Simulation summary

According to PBE0-D3(BJ)//ωB97X-D3(BJ), the gas-phase dissociative ionization e⁻ + VO(OiPr)3 → V(OiPr)3⁺ + O + 2 e⁻ (remark: not checked against measurements) has a thermochemical threshold at 0 K of 12.20 eV. At the HSE06 on r2SCAN geometries level, an O atom (bonded to 3 In and 1 Ga; 2.76 Å from the defect) at an O vacancy holding two H (charge +2; as one H on metal and a hydroxyl; the missing O was bonded to 2 Ga and 1 Zn; nearest metals Ga at 1.9 Å, Ga at 1.9 Å, Zn at 2.6 Å, In at 3.6 Å and Ga at 3.8 Å) in low-density non-crystalline InGaZnO4 (mass density 5.24 g/cm³) (remark: such values missed their lab check; a learned potential made the glass) shows a ¹⁷O quadrupolar coupling constant C_Q of -2.52 MHz. According to DFT-PBEsol, layered hexagonal AlN, held flat (coherent with the wurtzite (0001) plane under -2% biaxial strain) (remark: not checked against measurements) has a unit-cell parameter a of 3.051 angstrom and a c lattice parameter of 4.505 angstrom. At the DFT-PBEsol level, co-substituted layered hexagonal GaN (no buckling allowed) with Be at a cation fraction of 2.08% and O at an anion fraction of 2.08% (fully relaxed, single Ga47BeN47O SQS) (remark: not checked against measurements) shows a unit-cell parameter a of 3.295 angstrom and a c lattice parameter of 4.743 angstrom. At the PBEsol on HSE06 geometries level, interstitial C (C_i) in 4H-silicon carbide (P63mc) (4H polytype, charge -1, spin 1/2, about Cs symmetry, nucleus: C with 4 Si at 1.85 to 1.89 Å, 2.8 Å from the atom with the most spin, mean of 2 alike) shows an A_iso(¹³C) of 15.7 MHz, a dipolar part of the ¹³C hyperfine interaction, (A∥ − A_iso)/2 of 1.94 MHz and a N↑ − N↓ in the atom's Voronoi cell of 0.020 electrons. At the DFT-r2SCAN level, an In atom (with a share of the trapped electrons; neighbours O at 2.00, 2.25 and 2.39 Å; nearest metal In at 2.85 Å; 1.54 Å from the defect) at an O vacancy (charge 0; the missing O was bonded to 2 In, 1 Ga and 1 Zn; nearest metals In at 1.5 Å, In at 1.7 Å, Ga at 2.3 Å, Zn at 2.9 Å and Ga at 3.4 Å) in amorphous In-Ga-Zn oxide (In:Ga:Zn = 3:1:2) (remark: such values missed their lab check, which had only other elements; a learned potential made the glass; includes a lasting rearrangement of the glass) shows a ¹¹⁵In nuclear quadrupole coupling constant (C_Q) of -562 MHz and an asymmetry parameter of the nuclear quadrupole interaction of 0.52. At the ωB97M-V/SMD//B3LYP-D4 with 12 explicit outer waters level, the ionization of [FeCl(H2O)5]²⁺ in water to H⁺ and the conjugate base [FeCl(OH)(H2O)4]⁺ (remark: this method missed its lab check; the method's mean absolute error on like measurements is 1.6 log units) shows a negative base-10 logarithm of the acid dissociation constant at 25 °C of 3.2 and a ΔG°_rxn(25 °C) of 18.1 kJ/mol. According to rev-vdW-DF2, Ti(NH)F2 adsorbed on the N/Ti-terminated TiN(100) surface (remark: this method missed its lab check) has an energy of formation from Ti(s), HF(g), NH3(g) and H2(g) of -4.87 eV. At the DD-r2SCAN level, a Zr-for-Al substitution (Zr_Al) in corundum (alumina) (ground-state configuration in each charge state) (remark: the supercell may bias an open shell's anisotropy; not checked against measurements) shows a lowest principal value of the force dipole tensor at defect charge q = 0 (positive when it dilates the crystal) of 16.3 eV, an intermediate eigenvalue of the elastic dipole tensor in charge state 0 (positive for lattice expansion) of 22.5 eV and an elastic dipole tensor, max. principal value (q = 0, > 0 for expansion) of 24.0 eV. According to rev-vdW-DF2, adsorbed NH on the Al/Ru-terminated (110) surface of RuAl (surface cell area 1.01 nm²) (remark: not checked against measurements; the surface itself rearranges) has an average formation energy per adsorbate with respect to NH3 and H2 gases, 13.8 adsorbates/nm² of 0.07 eV and an average formation energy per adsorbate with respect to NH3 and H2 gases, 15.8 adsorbates/nm² of 0.36 eV. At the vdW-DF2 level, AsH3 adsorbed on Mo(110)-(2×1)-O with 0.5 ML O in threefold hollows (not dissociated, surface concentration 0.89E14 cm-2) (remark: not checked against measurements; at best metastable, as a reacted form is lower in r2SCAN+rVV10) shows an adsorption energy, defined as E(adsorbate/surface) − E(surface) − E(free adsorbate) of -0.45 eV. At the ωB97M-V/SMD//B3LYP-D4 level, the combined attack of HF and H3O⁺ on a B(OH)2-OB(OH)2 cluster representing B2O3 with B–O bond rupture in aqueous medium (3 extra explicit H2O, [preassociated etchant] = 1 M, associative mechanism) (remark: this method missed its lab check) shows a ΔG‡ at 25 °C (maximum rise in G from the reactants or any prior minimum) of 50.2 kJ/mol and a log10 of the pseudo-first-order Eyring rate constant per bond in s⁻¹ at 25 °C and 1 mol/L preassociated etchant of 4.0. According to transition-state theory on optB88-vdW//r2SCAN+rVV10, the reaction Ru(tmm)(CO)3 → Ru(tmm)(CO)2* + CO (Ru(tmm)(CO)3 = tricarbonyl(trimethylenemethane)ruthenium) on dried a-SiO2 with strained, exposed Si sites and 1.4 free OH/nm² (supercell area 1.45 nm², p_gas = 10 Pa) (remark: r2SCAN+rVV10 missed its lab check on sticking probabilities; a lower path may exist; one patch of a glass that a learned potential made; the slab has a lower form; with estimated vibrations) has a lg(k/s⁻¹) for the reaction starting from the adsorbed state, 250 °C of -4.8. At the DFT-r2SCAN level, Pt (Fm-3m) (in shear on (110) along [001], other stresses relaxed) (remark: a lower, probably false magnetic state was set aside) shows a lowest phonon frequency on a small supercell's q-grid at shear strain γ = 3.5% (zone-center acoustic modes omitted, negative for an unstable mode) of 1.91 THz. According to r2SCAN+rVV10, tetragonal (P42/nmc) ZrO2 doped with 12.5 at.% Ce (cation basis) (epitaxially strained to the (001) plane of the polar phase at 0% biaxial strain, in its own lowest-energy orientation, single Zr28Ce4O64 SQS) has a unit-cell volume per cation site of 34.72 Å³ and a σin-plane, mean (+ tensile, − compressive) of 1.6 GPa. According to PBEsol (partly with r2SCAN force constants) + T-matrix and Boltzmann transport, a Cd-for-Ga substitution (Cd_Ga) in zinc-blende gallium arsenide (F-43m) (q = -1, defect density 1×10²⁰ cm⁻³, without phonon-carrier scattering) (remark: the same calculation in r2SCAN missed its lab check on dopants that give free carriers; the defect's scattering is probably a little low) has a lattice thermal conductivity κL at 200 K of 34.4 W/mK, a lattice thermal conductivity κL at 400 K of 18.0 W/mK and a lattice thermal conductivity κL at 600 K of 12.2 W/mK.